With PBEsol, we obtain for the (101) face of defect stannite ZnGa2S4 (slab thickness = 18.6 Å) an EA of 4.41 eV. With PBEsol, we obtain for the (100) face of cubic GeTe [Fm-3m] (slab thickness = 12.0 Å) (remark: doubtful: the cells may differ in a second way, such as a distortion that only some of them made, so their differences needn't come from the stated change) an EA of 3.79 eV. As measured, GeTe (R3m) has an electron affinity of 4.2 eV (2e+20 carriers per cm³, from Al-Al2O3-GeTe junction, tunnelling). With r2SCAN, we obtain for the (001) surface of rock-salt SnTe [Fm-3m] (18.9 Å film) an EA of 3.61 eV. Experimentally, SnTe (cubic, Fm-3m) has an electron affinity of 4.5 eV (298 K). Calculations on the (010) face of InGaPAs [Cm] (slab thickness = 8.1 Å) with PBEsol yield an EA of 4.04 eV. Calculations on a two-dimensional crystal of In2TeSe [R3m] (3L) with HSE06@PBE (remark: doubtful) yield an EA of 4.10 eV. Calculations on the (110) face of KCl (slab thickness = 11.0 Å) with LDA yield an EA of 1.09 eV. When KCl (Fm-3m) is measured, the electron affinity is 0.38 eV (single crystal, additively coloured crystal with K colloids, 300-450 C, assuming metal work function 2.2 eV, electronic conductivity temperature dependence). With HSE06@PBE, we obtain for a two-dimensional crystal of SnBiSbTe4 [P2_1/m] (1L) an EA of 4.10 eV. Calculations on a sheet of MoO3-II [P21/m] (2 layers) with PBE yield an EA of 6.79 eV. When MoO3 (Pnma) is measured, the electron affinity is 6.4 eV. With vdW-DF, we obtain for a two-dimensional crystal of rhombohedral BiI3 (1L) an EA of 3.90 eV. Calculations on the (010) face of In3AlGa2P3As3 [Cm] (slab thickness = 18.3 Å) with PBE yield an EA of 4.00 eV. Calculations on the (010) face of orthorhombic ZnSb (slab thickness = 7.8 Å) with LDA yield an EA of 4.47 eV. With PBEsol, we obtain for the (11-20) face of KInS2 [R-3m] (slab thickness = 7.9 Å) an EA of 2.76 eV.